compound  symmetry  method  remark  result
H6MgSn  R-3  SevenNet-0 (machine-learned potential)  -  C44 25.88 GPa; Poisson's ratio (Hill) 0.123; polycrystalline longitudinal sound velocity 3.956 km s⁻¹; vt (polycrystal) 2.593 km s⁻¹; ΘD (elastic) 370.9 K
CsH2I4K  I422  PET-MAD-S 1.6 (machine-learned potential)  -  C44 4.14 GPa; Poisson's ratio (Hill) 0.293; polycrystalline longitudinal sound velocity 2.087 km s⁻¹; vt (polycrystal) 1.130 km s⁻¹; ΘD (elastic) 110.8 K
S2SnZn  P3m1  rev-vdW-DF2  -  C44 11.00 GPa; Poisson's ratio (Hill) 0.278
NbO4Zr  R-3m  SevenNet-l3i5 (machine-learned potential)  -  C44 104.6 GPa; Poisson's ratio (Hill) 0.373; polycrystalline longitudinal sound velocity 7.381 km s⁻¹; vt (polycrystal) 3.325 km s⁻¹; ΘD (elastic) 501.0 K
Al4FeTi3  P4/mmm  MACE-MPA-0 (machine-learned potential)  -  C44 125.2 GPa; Poisson's ratio (Hill) 0.269; polycrystalline longitudinal sound velocity 7.323 km s⁻¹; vt (polycrystal) 4.117 km s⁻¹; ΘD (elastic) 552.3 K
Al2Mn2Si  P-3m1  HSE06  doubtful  C44 58.38 GPa; Poisson's ratio (Hill) 0.269; polycrystalline longitudinal sound velocity 5.530 km s⁻¹; vt (polycrystal) 3.107 km s⁻¹; ΘD (elastic) 410.3 K
MgCd3S3Te  P3m1  PET-OMat-S (machine-learned potential)  -  C44 14.12 GPa; Poisson's ratio (Hill) 0.344; polycrystalline longitudinal sound velocity 3.942 km s⁻¹; vt (polycrystal) 1.921 km s⁻¹; ΘD (elastic) 212.2 K
AlBaIn2Mn  P4/mmm  PET-OMat-S (machine-learned potential)  -  C44 24.31 GPa; Poisson's ratio (Hill) 0.205; polycrystalline longitudinal sound velocity 4.037 km s⁻¹; vt (polycrystal) 2.460 km s⁻¹; ΘD (elastic) 275.2 K